DFT results

compound & space group & case & functional & remark & density of states within about 0.2 eV of the Fermi energy [states/eV per atom] \\
\hline
WGeSi (110) surface & I4mm & 6.9 Å thick film & rev-vdW-DF2 & - & 0.616 \\
CoCuGaAs & Pmn2$_{1}$ & - & RPBE & - & 0.405 \\
ZrSeTe & P3m1 & sheet, number of layers: 1 & DFT-LDA & - & 0.275 \\
Hf2Au & I4/mmm & (110) surface, 11.3 Å film & r2SCAN meta-GGA & - & 0.943 \\
ScAuGe (10-10) surface & P6$_{3}$mc & 3.7 Å thick film & DFT (PBEsol) & - & 1.157 \\
Ir$_{2}$GaPb (11-20) surface & P-6m2 & 7.9 Å thick film & optB88-vdW & - & 0.845 \\
ordered Zr$_{0.5}$Ti$_{0.5}$Se$_{2}$ & P2/m & sheet, number of layers: 1 & vdW-DF-cx & doubtful & 0.150 \\
TiSe (100) surface & Pnma & 12.8 Å thick film & DFT-LDA & - & 1.002 \\
CaGa$_{2}$ & P6$_{3}$/mmc & - & DFT (PBEsol) & - & 0.126 \\
TaGe$_{2}$ (001) surface & Fddd & 4.4 Å thick film & DFT (PBE) & - & 0.562 \\
TaSSe & R3m & sheet, thickness of 2 layers & DFT-LDA & - & 0.787 \\
LaFe$_{2}$AsN (100) surface & Cmcm & 5.8 Å thick film & BLYP & doubtful & 0.978 \\